Computed values

Crystal	Space group	System	Functional	Remark	Result
ordered CuAlTe0.75Se0.25S	P1	-	r2SCAN	-	electron effective mass m* 0.22 m_0
(100) Ba2Sr2Ca3 surface	P-1	thickness t = 7.7 Å	SOGGA	-	D(E) averaged from about 0.2 eV below to about 0.2 eV above EF 1.780 states/eV per atom
(001) LiCl surface	P42/mnm	thickness t = 11.8 Å	r2SCAN	-	surface energy γ 0.3 J m-2
ScZrSnC	P-6m2	neutral Sc-on-Zr antisite, 32-atom cell, from the pure elements	TM	doubtful: it includes the strain energy of another functional's geometry	formation energy E_f 0.4 eV
Fe3Co2Pt7Ni2	P4/mmm	-	LDA	-	D(E) averaged from about 0.4 eV below to about 0.4 eV above EF 1.229 states/eV per atom; spin polarisation near the Fermi level -23.88 %; maximum local spin moment 2.722 μB
Cs3TaS2Se2	Fmm2	-	MS0	-	heat of formation -1.3 eV per atom
HfNb2V3N6	P3m1	v_{Hf}[0], 48 atoms per supercell, pure elements as reference	r2SCAN	-	formation energy E_f 1.2 eV
Nb4W2Mo3	P-3m1	-	PBEsol+DMFT	-	largest long-lived d-shell local moment in the paramagnetic state 0.077 μB; max. instantaneous d moment 1.753 μB
Hf3Ta4TiSi4	Amm2	-	BEEF-vdW	-	V/N 17 Å^3/atom
(100) CuIrS2 surface	C2/m	thickness t = 11.7 Å	HSE06	-	mean NN distance 2.300 Å; distance between the top and bottom atomic planes of the slab 10.72 Å; separation of the closest pair of atoms 2.201 Å
ScIn3Si4O14	R-3m	-	r2SCAN	doubtful: the cell and its end members may not have kept one structure	ΔH_mix relative to In2Si2O7 (Fd-3m) and Sc2Si2O7 (Fd-3m) 7.045 meV atom⁻¹
HfZrZn4	-	(100) film, about 8 Å thick ({11-20} on the underlying hexagonal axes), with Cd for the outermost Zn	PBEsol	-	E_vac − EF 4.7 eV